[DD-r2SCAN] monoclinic HfO2 (P21/c), Ti on Hf's site next to Y on Hf's site, in its lowest form at each charge (remark: the pair may not be bound; the supercell may bias an open shell's anisotropy; not checked against measurements): algebraically smallest eigenvalue of Pij, the elastic dipole tensor, in the -2 charge state with EF at the valence-band edge (positive if the crystal expands) = 4.9 eV, elastic dipole tensor, middle principal component, q = -2, EF at VBM, positive if the defect expands the lattice = 6.8 eV, largest principal value of the elastic dipole tensor in charge state -2 with the Fermi level at the VBM (positive for lattice expansion) = 15.9 eV